Formula  Symmetry  Method  Remark  Result
ZnCu7  #225  DFT (r2SCAN)  metallic, and in good metals electrons carry most of the heat  carrier thermal conductivity at 300 K according to the Wiedemann–Franz law 280 W/(m·K); bulk-to-shear modulus ratio 3.03; longitudinal sound velocity v_L 4.97 km s⁻¹; shear sound velocity 2.38 km s⁻¹; mean acoustic wave velocity 2.68 km s⁻¹; characteristic Debye temperature Θ 351 K; theoretical minimum κ_L 1.1 W/(m·K)
AuAgBaSe2  #67  r²SCAN+rVV10  -  occupation n_4d per Ag atom 9.9; silver 4d band centre (filled states only, valence band top at zero) -4.07 eV; occupation n_5p per Ba atom 6.0; barium 5p band centre (filled states only, valence band top at zero) -13.65 eV; occupation n_5d per Au atom 9.6; gold 5d band centre (filled states only, valence band top at zero) -4.02 eV
Cd2OSe  Cmc21  DFT (r2SCAN)  -  elastic stiffness constant C44 18.7 GPa; elastic stiffness constant C55 18.1 GPa; elastic stiffness constant C66 2.3 GPa
CoMg3La4  #123  DFT (r2SCAN)  -  400–700 nm absorption cross section per volume of a sphere in water in the small-particle limit 19 μm²/μm³; 700–1350 nm absorption cross section per volume of a sphere in water in the small-particle limit 5.6 μm²/μm³
CH3KO4S  P21/c  r²SCAN+rVV10  -  density of states effective mass of holes 12 m_0; N_V (300 K) 1e+21 cm^-3; energy separation between the two highest valence bands 0.00 eV
CoP4O12  #2  r²SCAN+U  -  ΔH_f -2.0 eV per atom
Sn2In3Fe2Hf4  #10  DFT (r2SCAN)  -  V/N 20 Å^3/atom
C16H20FeN14S2  #2  r²SCAN+rVV10  -  elastic stiffness constant C11 20.9 GPa; elastic stiffness constant C12 12.9 GPa; elastic stiffness constant C13 15.1 GPa; elastic stiffness constant C22 24.7 GPa; elastic stiffness constant C23 17.7 GPa; elastic stiffness constant C33 41.2 GPa
Au2Sr5  #15  DFT (r2SCAN)  elastically unstable  elastic stiffness constant C46 -2.2 GPa
Ag2ScY  #225  DFT (r2SCAN)  -  Drude plasma energy ħΩ_p 4.73 eV; Fermi velocity v_F (rms) 5.43 ×10⁵ m/s; bulk resistivity × electron mean free path 12.3 ×10⁻¹⁶ Ω m²
Ti2HfTe  #62  DFT (r2SCAN)  -  Ti–Te nearest-neighbor distance 2.78 Å; d_NN(Ti–Ti) 2.80 Å; Hf–Te nearest-neighbor distance 2.88 Å
ordered Ba0.25Sr0.75Ag  #6  DFT (r2SCAN)  -  Ba-5d N(E_F) per eV per Ba atom 0.87; Sr-4d N(E_F) per eV per Sr atom 0.60; Ag-4d N(E_F) per eV per Ag atom 0.025
SnCs  #142  r²SCAN + spin-orbit coupling  -  energy separation of the spin-split valence bands 0.00 meV; linear-in-k valence-band spin-splitting parameter 0.00 eV Å; SOC-induced conduction-band spin splitting 0.00 meV; spin-splitting strength α in the conduction band 0.00 eV Å
Cs2AsTe3  #14  r²SCAN+rVV10  -  effective electron mass along a* 0.40 m_0; electron effective mass along the b axis 0.84 m_0; electron mass parallel to the c-axis 13 m_0
TiKIO6  #149  DFT (r2SCAN)  -  ΔH_f -1.7 eV per atom
Zn2Au4Ce  #139  DFT (r2SCAN)  -  worst-axis resistivity scaling figure of merit ρ_0 × λ 15.4 ×10⁻¹⁶ Ω m²